We ran r²SCAN+rVV10 on the band of the rock of GeH3 bonded to Ge (2 modes per cell) at the reacting site after the step GeH4(g) → GeH3* + H* (at neighbouring atoms of two dimers in one row (bare Ge and bare Ge)) on clean Si(001)-2×1 (2.4 nm² cell) (remark: the product may have lower forms) and found that its intensity-weighted band center in the harmonic approximation is 457 cm^-1 and its ω_harm (D in place of H) is 335 cm^-1.
We ran r²SCAN+rVV10 on the band of the C-C stretch of CH bonded to two C and Hf (the higher in wavenumber of 2 such; 2 modes per cell) at the reacting site after the step O-H* + O-Hf(C5H5)(NMe2)2* → (O)2Hf(C5H5)(NMe2)* + HNMe2 (earlier: HfCp(NMe2)3 binds at O-H and loses NMe2 as HNMe2) on amorphous SiO₂ surface with 4.1 OH groups per nm² (computational cell 1.5 nm² in area) (remark: such values missed their lab check in r2SCAN+rVV10; one small patch, and a learned potential made the glass; the product may have lower forms) and found that its intensity-weighted band center in the harmonic approximation is 1390 cm^-1 and its ω_harm (D in place of H) is 1361 cm^-1.